First-principles data

According to r²SCAN+rVV10, a C atom (in C5HF6O2; bonded to 3 F and C; one of 2 alike) of reacted hexafluoroacetylacetone (enol) (split into C5HF6O2 (on In) and H (on O)) on fluorinated bixbyite In2O3(111), with 3.4 bridging F per nm² (coverage 0.56 per nm²) (remark: other products may be lower) has a shortest bond length C-F of 1.33 Å, a longest bond length C-F of 1.35 Å, a bond length C-C of 1.54 Å and a height above the adsorbate-free surface's top heavy atom of 2.5 Å.